Simulation summary

Task: estimate the PBEsol result for ScNiPt3Au (R3m) (remark: doubtful: the cell and its end members may not have kept one structure).
Answer: excess enthalpy over a mechanical mixture of F-43m ScNi4Au and F-43m ScPt4Au -55.18 meV per atom